First-principles data

Mo4HfSe10 (P-3m1) was studied in optB86b-vdW, where its calculated energy band gap equals 0.00 eV.